Simulation summary

Crystal & Symmetry & System & Functional & Result & experiment \\
\hline
EuGa3Al & I4mm, No. 107 & uniaxial strain ε = +1.6% along [001] & GGA-PBE & lattice constant a 4.410 Å; lattice constant c 10.82 Å; density 6.127 g/cm³; mean distance to the nearest neighbour 2.725 Å; shortest distance from Al to its first shell of neighbours 2.521 Å; longest distance from Al to its first shell of neighbours 2.623 Å & - \\
ordered Sc0.5In0.5N & P3m1, No. 156 & - & GGA-PBEsol & lattice constant a 3.242 Å; lattice constant c 15.66 Å; density 6.563 g/cm³; mean distance to the nearest neighbour 2.267 Å & - \\
1T-SnSe2 & P-3m1 & - & PBE+D3(BJ) & lattice constant a 3.842 Å; lattice constant c 6.009 Å; density 5.982 g/cm³; mean distance to the nearest neighbour 2.731 Å; shortest distance from Se to its first shell of neighbours 2.731 Å; longest distance from Se to its first shell of neighbours 2.731 Å & a = 3.81, c = 6.14 Å (single crystal), density = 6.01 g/cm³ (trigonal) \\
SrMn2P2O8 & P-3 & - & PBE+U & lattice constant a 5.337 Å; lattice constant c 8.155 Å & - \\
tin(IV) sulfide & - & 2D slab & r²SCAN & lattice constant a 3.669 Å; mean distance to the nearest neighbour 2.574 Å; height between the outermost atoms 2.923 Å & - \\
NbTaRuCo5 & Pmm2, No. 25 & - & r²SCAN & lattice constant a 3.644 Å; lattice constant b 3.661 Å; lattice constant c 7.314 Å; density 11.39 g/cm³; mean distance to the nearest neighbour 2.554 Å; shortest distance from Nb to its first shell of neighbours 2.550 Å & - \\
W2Mo2Se7Te & Pm, No. 6 & - & PBE+D3(BJ) & lattice constant a 5.721 Å; lattice constant b 3.307 Å; lattice constant c 12.92 Å; density 8.422 g/cm³; mean distance to the nearest neighbour 2.548 Å; β of the conventional cell 90.02 ° & - \\
Zn6S5Te & Cm, No. 8 & uniaxial strain ε = -2% along [100] & GGA-PBE & lattice constant a 20.05 Å; lattice constant b 3.974 Å; lattice constant c 6.803 Å; density 4.391 g/cm³; mean distance to the nearest neighbour 2.368 Å; shortest distance from Zn to its first shell of neighbours 2.323 Å & - \\
Mn2SbPSe6 & R3, No. 146 & - & rVV10 & lattice constant a 6.559 Å; lattice constant c 19.55 Å; density 5.036 g/cm³; mean distance to the nearest neighbour 2.464 Å; shortest distance from Se to its first shell of neighbours 2.314 Å; longest distance from Se to its first shell of neighbours 2.746 Å & - \\
WC-type tantalum mononitride & - & ε_biax = +1.2% in the (0001) plane & GGA-PBEsol & lattice constant a 2.959 Å; lattice constant c 2.858 Å; density 14.94 g/cm³; mean distance to the nearest neighbour 2.227 Å; shortest distance from Ta to its first shell of neighbours 2.227 Å; longest distance from Ta to its first shell of neighbours 2.227 Å & unstrained TaN (WC type, P-6m2): a = 2.936, c = 2.886 Å; unstrained TaN (phase not stated): density = 14.1 g/cm³ (X-ray density) \\
In3GaSb2P2 & Cmm2, No. 35 & 2 GPa & GGA-PBEsol & lattice constant a 8.458 Å; lattice constant b 8.550 Å; lattice constant c 6.046 Å; density 5.467 g/cm³; mean distance to the nearest neighbour 2.512 Å; shortest distance from Ga to its first shell of neighbours 2.403 Å & - \\
WNb3S7Se & P3m1, No. 156 & ε_biax = +0.5% in the (0001) plane & PBE+D3(BJ) & lattice constant a 3.292 Å; lattice constant c 24.09 Å; density 5.625 g/cm³; mean distance to the nearest neighbour 2.463 Å; shortest distance from S to its first shell of neighbours 2.436 Å; longest distance from S to its first shell of neighbours 2.465 Å & - \\
GaAl5 & C2/m & - & GGA-PBEsol & lattice constant a 12.38 Å; density 3.469 g/cm³; mean distance to the nearest neighbour 2.791 Å; β of the conventional cell 103.4 ° & - \\
Th2P2SeS & P2_1/m, No. 11 & - & r²SCAN & lattice constant a 8.132 Å; lattice constant b 4.035 Å; lattice constant c 8.270 Å; density 7.797 g/cm³; mean distance to the nearest neighbour 2.859 Å; β of the conventional cell 90.49 ° & - \\
Ca2TiSnO6 & P4/mmm, No. 123 & 3 GPa & r²SCAN & lattice constant a 3.929 Å; lattice constant c 7.828 Å; density 4.709 g/cm³; mean distance to the nearest neighbour 2.091 Å; shortest distance from Sn to its first shell of neighbours 1.965 Å; longest distance from Sn to its first shell of neighbours 2.023 Å & - \\
Sr5Rh10Co4Si10 & Fmmm, No. 69 & - & GGA-PBE & lattice constant a 5.675 Å; lattice constant b 10.00 Å; lattice constant c 34.07 Å & - \\